[PBEsol] AsGaInN (Pmn21, orthorhombic), -1% (001) biaxial strain (remark: without LO-TO splitting): top zone-centre optical mode = 568 cm⁻¹
[PBEsol] AgMg2GaO4 (I-42m) (remark: without LO-TO splitting): top zone-centre optical mode = 630 cm⁻¹
[r2SCAN] Cl4K2Te (I4/mmm, tetragonal) (remark: without LO-TO splitting): top zone-centre optical mode = 259 cm⁻¹
[PBEsol] TaVO5 (P-1) (remark: without LO-TO splitting): top zone-centre optical mode = 938 cm⁻¹
[MACE-MPA-0 (machine-learned potential)] F6Tl2V (Fm-3m, cubic), uniaxial strain ε = +1.6% along [111] (remark: without LO-TO splitting): top zone-centre optical mode = 578 cm⁻¹
[r2SCAN] AsB4P2Sb (Pmm2, orthorhombic), under an applied pressure of 20 GPa (remark: without LO-TO splitting): top zone-centre optical mode = 844 cm⁻¹
[PBEsol] In2AlBi3 (Cm) (remark: without LO-TO splitting): top zone-centre optical mode = 184 cm⁻¹
[PBEsol] AuNi4 (R-3m, rhombohedral), under an applied pressure of 6 GPa (remark: without LO-TO splitting): top zone-centre optical mode = 311 cm⁻¹
[HSE06] La2MgSr (Pmm2, orthorhombic) (remark: without LO-TO splitting): top zone-centre optical mode = 169 cm⁻¹
[PBEsol] Mo5W (Cmmm, orthorhombic) (remark: without LO-TO splitting): top zone-centre optical mode = 265 cm⁻¹
[PET-OMAD-S (machine-learned potential)] PbSnSSe (R3m), at 1 GPa (remark: without LO-TO splitting): top zone-centre optical mode = 218 cm⁻¹
[r2SCAN] NiPdV4 (Cmmm, orthorhombic), +3% (001) biaxial strain (remark: without LO-TO splitting): top zone-centre optical mode = 289 cm⁻¹
[LDA] BaCaOSe (P63mc, hexagonal) (remark: without LO-TO splitting): top zone-centre optical mode = 554 cm⁻¹
[r2SCAN] cubic spinel CdIn2O4, -2% (110) biaxial strain (remark: without LO-TO splitting): top zone-centre optical mode = 619 cm⁻¹
[rev-vdW-DF2] Cu2YZr (Fm-3m, cubic) (remark: without LO-TO splitting): top zone-centre optical mode = 183 cm⁻¹
[r2SCAN+D3(BJ)] Al2Te5 (Cmc21), -1% biaxial strain in the (001) plane (remark: without LO-TO splitting): top zone-centre optical mode = 389 cm⁻¹
[LDA] PbTi2Zn (P4/mmm, tetragonal) (remark: without LO-TO splitting): top zone-centre optical mode = 286 cm⁻¹
[r2SCAN] AsGa2In3P4 (Imm2, orthorhombic), -1.5% (001) biaxial strain (remark: without LO-TO splitting): top zone-centre optical mode = 360 cm⁻¹
[SevenNet-0 (machine-learned potential)] In5NSb4 (I-4, tetragonal) (remark: without LO-TO splitting): top zone-centre optical mode = 346 cm⁻¹
[rVV10] SSeTe2Zr2 (P3m1, trigonal), uniaxial strain ε = -0.8% along [11-20] (remark: without LO-TO splitting): top zone-centre optical mode = 293 cm⁻¹
[PET-OMat-S (machine-learned potential)] Bi4Sc7Zr (I-42m, tetragonal) (remark: without LO-TO splitting): top zone-centre optical mode = 251 cm⁻¹
[MACE-MPA-0 (machine-learned potential)] CsRbK2Cd4As4 (C2/m), -1.2% uniaxial strain along [001] (remark: without LO-TO splitting): top zone-centre optical mode = 195 cm⁻¹
[r2SCAN] AgAu2InPd (P3m1, trigonal) (remark: without LO-TO splitting): top zone-centre optical mode = 167 cm⁻¹
[HSEsol] CaCuPtSi2 (I-4m2), +1.2% biaxial strain in the (001) plane (remark: without LO-TO splitting): top zone-centre optical mode = 403 cm⁻¹
[r2SCAN] In2GaN3 (Cmc21) (remark: without LO-TO splitting): top zone-centre optical mode = 655 cm⁻¹
[PET-OMAD-S (machine-learned potential)] LiRhS2 (P-3m1) (remark: without LO-TO splitting): top zone-centre optical mode = 333 cm⁻¹
[PBEsol] HfNScZr2 (P4/mmm, tetragonal) (remark: without LO-TO splitting): top zone-centre optical mode = 517 cm⁻¹
[PBEsol] AuLaSb2 (P4/nmm, tetragonal), in the unit cell of LaCoSb2 (remark: without LO-TO splitting): top zone-centre optical mode = 179 cm⁻¹
[PBEsol] AsGaS4 (I-4, tetragonal), in the unit cell of InAsS4 (remark: without LO-TO splitting): top zone-centre optical mode = 389 cm⁻¹
[PET-OMat-S (machine-learned potential)] AlFe (Imma, orthorhombic), +3% (001) biaxial strain, out-of-plane dimension fixed (remark: without LO-TO splitting): top zone-centre optical mode = 348 cm⁻¹
[PBEsol] BeCd2Se3 (P3m1) (remark: without LO-TO splitting): top zone-centre optical mode = 538 cm⁻¹
[rVV10] Cl2O2S (Fdd2, orthorhombic), under an applied pressure of 2 GPa (remark: without LO-TO splitting): top zone-centre optical mode = 1334 cm⁻¹